At the hybrid DFT (HSE06) level, the (101̄0) face of hexagonal gallium aluminum arsenide (GaAl₂As₃) (space group P6₃mc, no. 186) (10.4 Å thick layer) shows a surface energy σ of 0.7 J/m².
According to HSE12s, the (112̄0) rhombohedral intermetallic CaCu₂Al surface (space group R3m, no. 160) (4.2 Å thick layer) (remark: doubtful: it includes the strain energy of another functional's geometry) has a surface energy σ of 1.0 J/m².
At the MACE-MPA-0 (machine-learned potential) level, the (100) surface of BaPdSi3 (space group I4mm) (6.6 Å film) shows a surface energy σ of 0.7 J/m².
At the PET-OMat-S (machine-learned potential) level, the (101̄1) face of hexagonal calcium platinum boride (CaPt₆B₂) (space group P6/mmm, no. 191) (14.4 Å thick layer) shows a surface energy σ of 1.5 J/m².
According to DFT (LDA), the (010) face of orthorhombic strontium nitride (SrN₆) (space group Fddd, no. 70) (8.6 Å thick layer) (remark: doubtful: it includes the strain energy of another functional's geometry) has a surface energy σ of 0.4 J/m².
According to DFT (r2SCAN), the (100) surface of YFeB (space group P4/nmm) (12.3 Å film) (remark: doubtful: it includes the strain energy of another functional's geometry) has a surface energy σ of 2.1 J/m².
At the DFT (PBEsol) level, the (100) monoclinic In₄S₃Se₃ surface (space group C2, no. 5) (4.9 Å thick layer) shows a surface energy σ of 0.3 J/m².
At the BEEF-vdW level, the (0001) surface of TaMo6 (space group R-3m) (12.7 Å film) (remark: doubtful: it includes the strain energy of another functional's geometry) shows a surface energy σ of 3.3 J/m².